Computed values

[HSE06] wurtzite ZnO (P6_3mc), Cl–Cl complex (Cl_O–Cl_O) (remark: shallow levels aren't counted): only stable charge = 2 e